Computed values

CdHgSSe (R3m) by PET-OMat-S (machine-learned potential) (remark: without LO-TO splitting) → highest zone-center phonon frequency 240 cm-1
SiO2 (Ima2), biaxially strained by +0.75% in the (100) plane by DFT-PBE → mean electron effective mass 2.11 m_e; vs experimental value: SiO2 (amorphous): electron mass 0.5 m_e (film, tunnelling effective mass, thermally grown thin oxide, Fowler-Nordheim tunnelling)
ZrSe2, atomically thin sheet by DFT-r2SCAN → ionization energy 6.01 eV
Sn2Al5 (I4/mmm) by DFT-PBEsol → formation energy 0.11 eV/atom
SnSiO4 (P2) by rigid-ion Morse (force field) → volume 14.8 Å³/atom
LuGa3O6 (Cm) by MACE-MPA-0+D3(BJ) (machine-learned potential) → bulk modulus 138 GPa
Ni4SiPd3 (Pm), no spin by DFT-r2SCAN (remark: doubtful: it includes the strain energy of another functional's geometry) → energy relative to the ferromagnetic start 23.38 meV per Ni atom
Li2TiWF12 (R-3m), biaxially strained by -3% in the (0001) plane by PBE+D3(BJ) → calculated smallest direct gap 2.196 eV
Hf3TiSe8 (P-4m2) by WC (remark: doubtful: it includes the strain energy of another functional's geometry) → formation energy -1.01 eV/atom
PdCo5 (P-6m2) by DFT-PBEsol (remark: doubtful: it includes the strain energy of another functional's geometry) → formation energy 0.08 eV/atom
In3ScO6 (R3), [1-100]–[11-20] shear strain: +4.5% by SevenNet-0 (machine-learned potential) → energy relative to the unstrained cell 4.686 meV/atom, shear stress 2.574 GPa
ScInGa2O6 (R3), biaxially strained by +2.25% in the (0001) plane by PW91 → mean electron effective mass 0.28 m_e
Ca2ZrTiO6 (P4/mmm) by rigid-ion Morse (force field) → lowest optical phonon at the zone centre (negative if imaginary) -36.33 cm⁻¹
EuNi2Ge2 (I4/mmm), -1.5% uniaxial deformation along [110], cell otherwise fixed by DFT-PBE → net magnetic moment 1.38 μB/atom
InAl2As2Sb (Imm2) by DFT-PBEsol → mean electron effective mass 0.05 m_e
ZrTiN2O (Cm), +0.8% uniaxial strain along [100] by DFT-PBEsol → longest distance from Zr to its first shell of neighbours 2.511 Å, mean transverse strain -0.299 %
MgZrTiO5 (Amm2), [100]–[010] shear strain: +1.5% by DFT-PBEsol (remark: doubtful) → mean electron effective mass 2.84 m_e
BaCo2SbAsO8 (R3) by DFT-PBE → density 5.099 g/cm³, mean distance to the nearest neighbour 1.946 Å, lattice constant a 5.099 Å, mean distance from the Sb site to its 4 nearest neighbours 1.929 Å
YSc6AlN8 (C2/m) by PET-OMat-S (machine-learned potential) → volume 11.6 Å³/atom
Ru2GeSi (P21) by DFT-PBE → volume 14.0 Å³/atom
Sn2S2SeTe (P3m1) by r²SCAN+rVV10 (remark: doubtful: it includes the strain energy of another functional's geometry) → formation energy -0.37 eV/atom
NbWReS6, atomically thin sheet by DFT-PBE → electron affinity 4.44 eV
SnGe2SiO8 (Immm) by DFT-PBE → mean electron effective mass 0.24 m_e
SnTiN2 (R-3m) by DFT (LDA) (remark: without LO-TO splitting) → highest zone-center phonon frequency 519 cm-1